Computed values

Crystal	Symmetry	Case	Theory	Remark	Result
hydroxylated hexagonal La2O3(0001), with 10.0 OH per nm²	-	N atom (in C6H16HfN2; bonded to 2 C and Hf; one of 2 alike) of the adsorbed product of the step O-H* + O-Hf(NEtMe)3* → (O)2Hf(NEtMe)2* + HNEtMe (earlier: Hf(NEtMe)4 binds at O-H and loses NEtMe as HNEtMe), coverage 0.83 per nm²	HSE06 ΔSCF on r2SCAN+rVV10 geometries	its lab check passed, but had no case like this; one of several forms of this termination; the surface is metastable, as it has a lower form; the product may have lower forms; a little less sure, as it converged slowly	N 1s binding energy (referenced to the vacuum level of the adsorbate-free surface, calibrated to one measured line) 401.02 eV
amorphous Si3N4 with 4.3 NH2 and 4.3 NH per nm²	-	reaction SiMe2Cl2 → SiC2H6Cl* + Cl* (SiMe2Cl2 = dichlorodimethylsilane), 1.16 nm² cell	r2SCAN+rVV10	one patch of a glass that a learned potential made; the slab has a lower form	d$_{TS}$(Si–N) of the bond formed in the reaction 2.12 angstrom; d$_{TS}$(Si–Cl) of the bond cleaved in the reaction 2.21 angstrom; lower bound on the imaginary frequency of the transition state 66 cm-1
glassy InGaZnO$_{4}$	-	O atom (bonded to 2 In and 1 Ga at 1.79 to 2.18 Å), defect-free, quenched sample 7	LAK on r2SCAN geometries	such values missed their lab check; a learned potential made the glass	¹⁷O quadrupole coupling constant (C_Q) 3.35 MHz
2H-WS$_{2}$	-	point defect Bi$_{S}$	DD-RSH-CAM	this method missed its lab check	most positive thermodynamically stable charge state 0.00 e; lowest value of q among the stable charge states -1 e
gas-phase reaction cyclo[C(CH2CH3)(SiCl3)CHCHCHCH] → cyclo[C(SiCl3)CHCHCHCH] + C2H5	-	-	ωB97M(2)//PBE0-D3(BJ)	-	reaction enthalpy at 298 K 304.5 kJ/mol
CH$_{3}$ on the bare TiN(100) surface	-	coverage 0.86 per nm², intact	vdW-DF2	the same calculation in r2SCAN+rVV10 missed its lab check	adsorption energy, defined as E(adsorbate/surface) − E(surface) − E(free adsorbate) -1.75 eV
SiO2 on Si(001) under 1.5% biaxial tension	-	Si atom (bonded to 4 O at 1.60 to 1.63 Å; 5.2 Å into the amorphous SiO2 from the interface) in a stack	r2SCAN ΔSCF on HSE06 geometries	atoms' shifts narrowly missed their lab check; one small model of the interface; the frozen core made Si's shifts 12% too large in test molecules; includes this model's interface dipole	Si 2p chemical shift from the average binding energy in the bulk-like region of the elemental Si 4.46 eV
zinc-blende GaAs	F-43m	Si on As's site next to a vacancy of As, charge +2, atom: Ga with 1 Si at 2.33 Å and 2 As at 2.41 Å, 2.3 Å from the defect	PBEsol ΔSCF on r2SCAN geometries	such values missed their lab check, which had only other elements; one k-point can split like atoms by about 0.3 eV	change in gallium 2p binding energy from its perfect-crystal value 0.43 eV
bare W(110)	-	reaction nPrCOOH → C4H7O2* + H* (by C-H scission; nPrCOOH = butanoic acid), 1.13 nm² cell	optB88-vdW//r2SCAN+rVV10	not checked against measurements	reaction energy from the separated reactants to the adsorbed products, with the surface annealed -1.94 eV
Mo(110) (clean surface)	-	surface Mo atom (bonded to 10 Mo, and to 2 F of the adsorbate; level with the adsorbate-free surface's top heavy atom; one of 4 alike) beside reacted SF6 (split into S (on Mo) and 6 × F (on Mo)), coverage 0.89 per nm²	r2SCAN ΔSCF on r2SCAN+rVV10 geometries	its lab check passed, but had no case like this; other products may be lower	BE(Mo 3d5/2) relative to the Fermi edge with single-line experimental calibration 227.98 eV; molybdenum 3d5/2 core-electron binding energy shift (ΔCEBE) from the same level in the substrate 0.09 eV; ΔBE_initial(Mo 3d5/2) vs. substrate peak 0.24 eV; final-state term of ΔE$_{B}$(Mo 3d5/2) relative to the substrate peak -0.15 eV
MgO	Fm-3m	interstitial C, neutral, 2 unpaired electrons, 1e20 defects/cm³	PBEsol (partly with r2SCAN force constants) + T-matrix and Boltzmann transport	the same calculation in r2SCAN missed its lab check; leaves out scattering by the defect's spin or reorientation	average phonon-defect scattering rate at 2 THz 8.8 ns⁻¹; average phonon-defect scattering rate at 3 THz 68 ns⁻¹; average phonon-defect scattering rate at 4 THz 230 ns⁻¹; average phonon-defect scattering rate at 6 THz 180 ns⁻¹; average phonon-defect scattering rate at 8 THz 190 ns⁻¹; average phonon-defect scattering rate at 12 THz 210 ns⁻¹
subsurface interstitial H under the Rh(111) surface	-	the most weakly bound atom of an adsorbed layer of 10.6 H atoms/nm² (6 per cell), with the others left on the surface, most stable site up to 2.15 Å deep	rev-vdW-DF2	-	magnitude of the largest host-atom displacement from all H in the simulation cell 0.10 angstrom; host deformation energy E$_{def}$ (per cell, all H atoms combined) 0.20 eV
Si–Ge bond cleavage in Si(OH)$_{3}$-GeH$_{3}$ (a cluster model of SiGe) by OH⁻ in aqueous solution	-	3 further explicit waters, etchant at 1 mol/L, associative path	PBE0-D3(BJ)/SMD//B3LYP-D4	this method missed its lab check; ωB97M-V's barriers for Ge and SiGe are far above those from measured etch rates	overall free-energy barrier ΔG‡ (25 °C, largest climb from the reactants or any earlier minimum) 59.3 kJ/mol; log10 of the per-bond transition state theory rate in s⁻¹ at 25 °C in 1 M etchant 2.4
Cu	Fm-3m	B-N pair (interstitial B and interstitial N), 108-site supercell	r²SCAN	not checked against measurements; the lone B has another site of nearly the same energy	binding energy E$_{b}$ in the most energetically favorable arrangement identified (positive values indicate attraction) 0.331 eV
gaseous HfH⁺	-	singlet, cation of: hafnium monohydride	ωB97X-D3(BJ)	-	Hirshfeld charge q(Hf) 1.09 e; Hirshfeld charge q(H) -0.09 e
reaction 1/2 [IrCl3]2(g) → Ir(s) + 3/2 Cl2(g)	-	-	RPBE//rev-vdW-DF2	this method missed its lab check, putting depositions too far uphill	electronic energy change of the reaction, ΔE 0.89 eV; ΔG$_{rxn}$ (200 °C, each gas at 1 bar) 0.27 eV; ΔG$_{rxn}$ (300 °C, each gas at 1 bar) 0.15 eV; ΔG$_{rxn}$ (400 °C, each gas at 1 bar) 0.03 eV